{"compound": "MnPTe3", "space_group": "C2, no. 5", "method": "rev-vdW-DF2", "ρ [g cm⁻³]": 5.948, "average nearest-neighbour interatomic distance [Å]": 2.491, "unit-cell edge length a [Å]": 7.335, "unit cell dimension b [Å]": 11.15, "length of lattice vector c [Å]": 6.839, "conventional-cell β [°]": 110.6}
{"compound": "PdTaNbSe6", "space_group": "Cm, no. 8", "system": "biaxial ε∥ = -0.75%, (001) plane", "method": "rVV10", "density of states within about 0.2 eV of the Fermi energy [states/eV per atom]": 0.171, "elastic strain energy [meV/atom]": 0.831, "mean in-plane stress σ∥ (positive = tensile) [GPa]": -0.775}